We ran HSE on a Ge vacancy near the interface of Al2O3 on Ge(001) (7.6 Å into the Ge from interface 1, the upper (001) face of Ge against Al2O3, at a site bonded to 4 Ge) (remark: one site in one model; one charge is only metastable; not converged with the cell's size; this method missed its lab check) and found that its vertical trap level E$_{T}$ − E$_{V}$(Ge) for charge 0 → -1 is 0.10 eV, its lattice relaxation energy following the vertical 0 → -1 transition is 0.11 eV, its vertical trap level E$_{T}$ − E$_{V}$(Ge) for charge -1 → 0 is -0.12 eV, its lattice relaxation energy following the vertical -1 → 0 transition is 0.11 eV and its configuration coordinate displacement ΔQ for the 0/-1 transition is 3.1 amu^½ Å.